crystal	symmetry	system	functional	remark	result	experiment
SrCuBi	P$\bar{6}$m2	-	rSCAN	-	density of states within about 0.2 eV of the Fermi level 0.223 states/eV per atom; mean Fermi velocity 3.749 10⁵ m/s	-
TiTaRe3	Fmm2	-3.6% biaxial strain in the (001) plane, other dimensions held	r2SCAN meta-GGA	-	density of states within about 0.2 eV of the Fermi level 0.530 states/eV per atom; energy relative to the unstrained cell 91.30 meV/atom; mean in-plane stress, positive in tension -28.54 GPa	-
AgCu$_{5}$P	P4/mmm	ε$_{biax}$ = -1.2% in the (100) plane	r2SCAN meta-GGA	-	density of states within about 0.2 eV of the Fermi level 0.303 states/eV per atom; energy relative to the unstrained cell 2.053 meV/atom; mean in-plane stress, positive in tension -2.132 GPa	-
1T-TiTe2	P-3m1	+1% uniaxial strain along [11-20], other dimensions held	vdW-DF2	-	density of states within about 0.2 eV of the Fermi level 0.574 states/eV per atom; mean Fermi velocity 2.378 10⁵ m/s; energy relative to the unstrained cell 0.557 meV/atom; uniaxial stress, positive in tension 0.579 GPa	-
Pd$_{5}$Li$_{2}$Sb	I4/mmm	in the Pd$_{5}$Cu$_{2}$Sb lattice	DFT-LDA	-	density of states within about 0.2 eV of the Fermi level 0.390 states/eV per atom	-
MoRu$_{6}$Co	Cmm2	-	r2SCAN meta-GGA	-	density of states within about 0.2 eV of the Fermi level 0.942 states/eV per atom	-
TiCr$_{2}$S$_{6}$	C2/m	uniaxial [010] strain of -0.75%	DFT-LDA	doubtful: the run may have ended in a false, metastable or unconverged electronic or spin state	density of states within about 0.2 eV of the Fermi level 1.365 states/eV per atom; largest spin moment on one atom 0.000 μB	-
Nb2Co4Si3	P-3m1	-	HSE06 hybrid DFT	-	density of states within about 0.2 eV of the Fermi level 0.541 states/eV per atom	-
WTlF6	R-3	-	DFT (PBEsol)	-	density of states within about 0.2 eV of the Fermi level 1.978 states/eV per atom; elastic constant C11 1.74 GPa; elastic constant C12 -0.81 GPa; elastic constant C13 0.84 GPa; elastic constant C33 3.74 GPa; elastic constant C44 0.29 GPa	-
FePtNi$_{4}$	Cmmm	ε$_{biax}$ = +1.5% in the (100) plane	r2SCAN meta-GGA	-	density of states within about 0.2 eV of the Fermi level 0.752 states/eV per atom; spin polarisation near the Fermi level -58.82 %; largest spin moment on one atom 3.259 μB; energy relative to the unstrained cell 3.890 meV/atom; mean in-plane stress, positive in tension 3.542 GPa	-
PuS	Pm$\bar{3}$m	-	SOGGA	-	density of states within about 0.2 eV of the Fermi level 1.907 states/eV per atom; mean Fermi velocity 1.157 10⁵ m/s; spin polarisation near the Fermi level 87.63 %; largest spin moment on one atom 5.512 μB	-
ScIrCoB$_{2}$	I$\bar{4}$m2	-	DFT-LDA	-	density of states within about 0.2 eV of the Fermi level 0.477 states/eV per atom	-
HfMnPd$_{6}$	P4/mmm	-	r2SCAN meta-GGA	-	density of states within about 0.2 eV of the Fermi level 0.636 states/eV per atom; spin polarisation near the Fermi level -4.09 %; largest spin moment on one atom 4.331 μB; orbital moment of the most magnetic element 0.009 μB	-
Hf$_{2}$BiAs	R$\bar{3}$m	-	HSE06 hybrid DFT	-	density of states within about 0.2 eV of the Fermi level 0.333 states/eV per atom; mean Fermi velocity 4.879 10⁵ m/s	-
Lu$_{2}$Cr$_{2}$C$_{3}$	C2/m	-	DFT (PBEsol)	doubtful: the average over energy may be far from the value at the Fermi level itself, and can even change the other way	density of states within about 0.2 eV of the Fermi level 0.579 states/eV per atom	-
CoAlF6	R-3	-	r2SCAN meta-GGA	-	density of states within about 0.2 eV of the Fermi level 0.643 states/eV per atom; spin polarisation near the Fermi level -100 %; largest spin moment on one atom 3.260 μB	-
ZrHg$_{2}$Sb	I$\bar{4}$m2	ε$_{biax}$ = -1.6% in the (001) plane	r2SCAN meta-GGA	-	density of states within about 0.2 eV of the Fermi level 0.449 states/eV per atom; mean Fermi velocity 4.858 10⁵ m/s; energy relative to the unstrained cell 5.493 meV/atom; mean in-plane stress, positive in tension -2.633 GPa	-
Co$_{2}$PtFe$_{4}$	I4mm	-	DFT (PBEsol)	-	density of states within about 0.2 eV of the Fermi level 0.899 states/eV per atom; spin polarisation near the Fermi level -21.92 %; largest spin moment on one atom 2.837 μB	-
Ru$_{2}$As$_{3}$N	Pm	-	DFT (PBEsol)	-	density of states within about 0.2 eV of the Fermi level 0.178 states/eV per atom	-
β1-Ni$_{3}$Si	-	-	r2SCAN meta-GGA	-	density of states within about 0.2 eV of the Fermi level 0.548 states/eV per atom; mean Fermi velocity 1.572 10⁵ m/s; shear modulus (Hill average) 119.8 GPa; Young's modulus (Hill average) 308.2 GPa; elastic constant C11 354.8 GPa; elastic constant C12 183.8 GPa	Young's modulus = 139.3 GPa
BaVS$_{3}$	Pm$\bar{3}$m	-	DFT-LDA	-	density of states within about 0.2 eV of the Fermi level 0.562 states/eV per atom; spin polarisation near the Fermi level 16.05 %	-
Eu$_{2}$H$_{3}$F	P$\bar{3}$m1	-	PBEsol+SOC	-	density of states within about 0.2 eV of the Fermi level 0.309 states/eV per atom; largest spin moment on one atom 6.579 μB; largest orbital moment on one atom, in size 0.172 μB	-
Na$_{2}$PdNiH$_{6}$	P$\bar{3}$m1	-	OFR2	-	density of states within about 0.2 eV of the Fermi level 0.130 states/eV per atom	-
TaW2N3	R32	-	TM	-	density of states within about 0.2 eV of the Fermi level 0.468 states/eV per atom	-
LiAu2Al	Fm-3m	on the lattice of ZrAu2Al	LDA (VWN)+SOC	-	density of states within about 0.2 eV of the Fermi level 0.305 states/eV per atom; mean Fermi velocity 11.16 10⁵ m/s	-
Mo2As3	C2/m	-	rMS-RPBEl	-	density of states within about 0.2 eV of the Fermi level 0.392 states/eV per atom	-
FeIrMnGa	F$\bar{4}$3m	-	r2SCAN+rVV10	-	density of states within about 0.2 eV of the Fermi level 0.776 states/eV per atom; mean Fermi velocity 3.546 10⁵ m/s; spin polarisation near the Fermi level -52.69 %; largest spin moment on one atom 3.638 μB	-
Sc$_{6}$Sn$_{2}$C	P$\bar{3}$m1	-	r2SCAN+rVV10	doubtful: the average over energy may be far from the value at the Fermi level itself, and can even change the other way	density of states within about 0.2 eV of the Fermi level 1.198 states/eV per atom	-
Ir$_{7}$Ni$_{2}$	P$\bar{3}$1m	-	HSE06 hybrid DFT	-	density of states within about 0.2 eV of the Fermi level 0.796 states/eV per atom	-
Mn$_{2}$IrCo$_{2}$PdGa$_{2}$	P$\bar{4}$m2	4 GPa	r2SCAN meta-GGA	-	density of states within about 0.2 eV of the Fermi level 0.317 states/eV per atom; spin polarisation near the Fermi level 31.49 %; largest spin moment on one atom 3.518 μB	-
TiFe$_{4}$In	F$\bar{4}$3m	-	AM05	doubtful	density of states within about 0.2 eV of the Fermi level 0.679 states/eV per atom; spin polarisation near the Fermi level 12.68 %; largest spin moment on one atom 1.965 μB	-
YPd$_{5}$Ge$_{2}$	Immm	-	DFT (PBEsol)	-	density of states within about 0.2 eV of the Fermi level 0.426 states/eV per atom	-